FrCdICl₂ in #123 by DFT-r2SCAN -> E_f -1.56 eV per atom
Pb₂Ge₃SeTe₄ in #44 by SOGGA (remark: doubtful: it relaxed to a cell whose proportions differ from the given one's by over 8%) -> V/N 27.4 A^3/atom
Al₆WO₁₂ in #148 by DFT-r2SCAN -> unit-cell parameter a 8.604 Å, c-axis lattice parameter 8.044 Å, D_calc 5.194 g/cm^3, nearest-neighbor distance averaged over all atoms 1.865 Å, shortest O nearest-neighbour distance 1.843 Å, longest O–neighbour distance in the first coordination sphere 2.016 Å
WTaNbMo₃ in #35 by HSE03 -> V/N 16.2 A^3/atom